We ran HISS on a 2D sheet of ZrHf4Se10 [C2/m, no. 12] (2-layer-thick film) and found that its VBM depth below vacuum is 6.42 eV.
We ran GGA-PBEsol on CuPt-ordered Ga2PAs(11-20) [R3m, no. 160] (d_slab = 5.9 Å) and found that its VBM depth below vacuum is 5.18 eV.